First-principles data

## gaseous CuF(NH2)⁻, singlet, anion of: amidofluorocopper
ωB97X-D3(BJ) results
Hirshfeld charge on the Cu atom: 0.08 e
Hirshfeld charge on the F atom: -0.56 e
Hirshfeld charge on the amido ligand: -0.52 e

## gaseous Cu(OH)⁺, doublet, cation of: hydroxocopper
ωB97X-D3(BJ) results
Hirshfeld charge on the Cu atom: 0.87 e
Hirshfeld charge on the hydroxo ligand: 0.13 e
Hirshfeld spin population on the Cu atom: 0.22
Hirshfeld spin population on the hydroxo ligand: 0.78

## gaseous CuCl(SMe2)⁺, doublet, cation of: chloro(dimethyl sulfide)copper
ωB97X-D3(BJ) results
Hirshfeld charge on the Cu atom: 0.64 e
Hirshfeld charge on the Cl atom: -0.17 e
Hirshfeld charge on the dimethyl sulfide ligand: 0.53 e
Hirshfeld spin population on the Cu atom: 0.47
Hirshfeld spin population on the Cl atom: 0.32
Hirshfeld spin population on the dimethyl sulfide ligand: 0.22

## gaseous Cu(dmap)2⁻, singlet, rearranged, anion of: bis(1-dimethylamino-2-propoxo)copper
ωB97X-D3(BJ) results
Hirshfeld charge on the Cu atom: 0.26 e

## gaseous CuS⁺, triplet, cation of: copper monosulfide
ωB97X-D3(BJ) results
Hirshfeld charge on the Cu atom: 0.70 e
Hirshfeld charge on the S atom: 0.29 e
Hirshfeld spin population on the Cu atom: 0.20
Hirshfeld spin population on the S atom: 1.80

## gaseous CuI2, name: copper diiodide
ωB97X-D3(BJ) results
Hirshfeld charge on the Cu atom: 0.33 e
Hirshfeld charge on each I atom: -0.16 e
Hirshfeld spin population on the Cu atom: 0.33
Hirshfeld spin population on each I atom: 0.34